At the rev-vdW-DF2 level, the reaction Cu(C2H5)* → Cu* + C2H5* on Al/Cu-terminated θ-CuAl2(101) shows a d(Cu–C) at the transition state for the bond being cleaved of 2.78 Å, a magnitude of the imaginary frequency at the transition state in the rigid-slab approximation of 37 cm^-1, a transition-state net Bader charge of the adsorbate of -1.54 e and a ΔE_ZPE‡ for the forward reaction of -0.01 eV.